TiO₂ with an amorphous structure, reaction Ti-O + HBr → Ti-Br + H-O of one molecule with one Ti-O bond, local geometry of one bond selected for a low transition state: length 1.92 Å, Ti–O–Ti angles involving it 101° and 131°, 5 O nearest neighbours at the attacked Ti, 3 Ti at the leaving O | r2SCAN+rVV10 (remark: this method missed its lab check on reaction energies; a learned potential made the glass; other bonds change too; the search is unsure in glasses with a metal; the molecule falls apart with no barrier; the attacked bond doesn't fully break) | energy of the product minus that of the free molecule plus the empty glass 0.07 eV
hydrogen-passivated (2×1) reconstruction of the germanium (001) surface, outside the reaction site, reaction AsH2* + H* → AsH* + H2(g) (elimination from an adsorbed fragment; the group's H leaves with the other site's H) at the two atoms of one dimer (Ge-AsH2 and Ge-H), 2.56 nm² surface cell | r2SCAN+rVV10 (remark: not checked against measurements; the path's product lies well above the lowest) | energy of reaction to the separated products 1.71 eV | pre-desorption reaction energy (to adsorbed products) 1.68 eV | energy cost of desorbing the gaseous product from the surface 0.03 eV